Simulation summary

HSE run on sapphire (Al₂O₃), silicon–carbon complex (Si_Al–C_O), charge +1, spin 1, about C1 symmetry, nucleus: Al with 5 O at 1.83 to 2.03 Å and 1 C at 2.14 Å, 2.14 Å from the atom with the most spin (remark: the isotropic part lacks core polarization) finished: smallest-magnitude principal value of the ²⁷Al hyperfine tensor = 12.3 MHz, intermediate-magnitude principal component of A(²⁷Al) = 12.5 MHz, largest-magnitude principal component of A(²⁷Al) = 24.6 MHz